At the MACE-MPA-0 (machine-learned potential) level, tetragonal GaBP2 in P-4m2 shows an elastic constant C44 of 68.06 GPa, a Poisson's ratio (Hill average) of 0.278, a Vickers hardness (empirical estimate) of 7.591 GPa, a longitudinal speed of sound in a polycrystal of 6.559 km/s, a transverse speed of sound in a polycrystal of 3.638 km/s and an elastic Debye temperature of 483.1 K. At the PET-OMat-S (machine-learned potential) level, rhombohedral hafnium tantalum aluminum carbide (HfTa2AlC3) in R3m shows an elastic constant C44 of 46.93 GPa, a Poisson's ratio (Hill average) of 0.305, a longitudinal speed of sound in a polycrystal of 5.260 km/s, a transverse speed of sound in a polycrystal of 2.788 km/s and an elastic Debye temperature of 399.7 K.